r²SCAN+rVV10 run on bare wurtzite ZnO(10-10), surface O atom (bonded to 3 Zn, and to Hf of the adsorbate; 0.1 Å below the adsorbate-free surface's top heavy atom) beside the adsorbed product of the step HfCl3* → HfCl2* + Cl* (earlier: HfCl4 dissociates at its bond to Cl), coverage 0.75 per nm² (remark: the product may have lower forms) finished: distance from O to its nearest bonded Zn neighbour = 1.89 Å, longest O–Zn bond length = 1.96 Å, r(O_surf–Hf_ads) = 2.67 Å